Calculated properties

Calculations on the Σ13 (001) twist grain boundary in fcc Al with r²SCAN (remark: not checked against measurements) yield a work of separation relative to the crystal's relaxed free surfaces of 1.70 J m⁻² and a bulk work of separation W_sep for the same planes as the GB of 2.18 J m⁻². Calculations on (22-43)[1-100] STGB in hcp Ti with r²SCAN (remark: not checked against measurements; r2SCAN puts another bulk phase lower; the boundary is a wide layer) yield a work of separation relative to the crystal's relaxed free surfaces of 3.61 J m⁻². Calculations on the Σ13 (111) twist grain boundary in fcc Rh with r²SCAN (remark: not checked against measurements) yield a work of separation relative to the crystal's relaxed free surfaces of 3.83 J m⁻² and a bulk work of separation W_sep for the same planes as the GB of 4.51 J m⁻². With r²SCAN, we obtain for the Σ5 (310)[001] symmetric tilt grain boundary in rutile TiO2 (remark: not checked against measurements; may depend on the cell's size) a work of separation relative to the crystal's relaxed free surfaces of 1.59 J m⁻². With r²SCAN, we obtain for the Σ27 (115)[1-10] symmetric tilt grain boundary in rock-salt HfN (remark: not checked against measurements) a work of separation relative to the crystal's relaxed free surfaces of 2.31 J m⁻² and a bulk work of separation W_sep for the same planes as the GB of 4.06 J m⁻². With r²SCAN, we obtain for the (441)/(225)[1-10] asymmetric tilt CSL boundary (Σ = 3) in B1-phase MgO (remark: not checked against measurements) a work of separation relative to the crystal's relaxed free surfaces of 4.72 J m⁻² and a bulk work of separation W_sep for the same planes as the GB of 6.49 J m⁻². With r²SCAN, we obtain for (20-21)[1-210] STGB in hcp Os (remark: not checked against measurements) a work of separation relative to the crystal's relaxed free surfaces of 6.43 J m⁻² and a bulk work of separation W_sep for the same planes as the GB of 7.70 J m⁻². With r²SCAN, we obtain for asymmetric Σ3 (771)/(113) tilt boundary about [1-10] in face-centred cubic silver (remark: not checked against measurements) a work of separation relative to the crystal's relaxed free surfaces of 1.91 J m⁻² and a bulk work of separation W_sep for the same planes as the GB of 2.15 J m⁻². Calculations on the Σ3 (11-1)//(-1-15) asymmetric [1-10] tilt grain boundary in cubic diamond Si with r²SCAN (remark: not checked against measurements; a lower structure may exist) yield a work of separation relative to the crystal's relaxed free surfaces of 2.68 J m⁻². Calculations on the Σ33(225) STGB with tilt axis [1-10] in face-centred cubic Au with r²SCAN (remark: not checked against measurements; a lower structure may exist; may depend on the cell's size) yield a work of separation relative to the crystal's relaxed free surfaces of 1.83 J m⁻². Calculations on the Σ5 (210)[001] symmetric tilt grain boundary in β-Sn with r²SCAN (remark: not checked against measurements; r2SCAN puts another bulk phase lower) yield a work of separation relative to the crystal's relaxed free surfaces of 0.82 J m⁻². Calculations on the Σ17(334) symmetric tilt grain boundary with rotation axis [1-10] in bcc iron with r²SCAN (remark: not checked against measurements; r2SCAN probably overstates its magnetism) yield a work of separation relative to the crystal's relaxed free surfaces of 4.07 J m⁻².